{"compound": "VNb3Ta2N6", "space_group": "No. 143", "method": "LDA", "formation energy [eV per atom]": -1.51}
{"compound": "α-GeSe", "space_group": "Pnma", "system": "sheet, 1 layer", "method": "PET-OMat-S (machine-learned potential)", "remark": "doubtful: it includes the strain energy of another functional's geometry", "formation energy [eV per atom]": -0.21}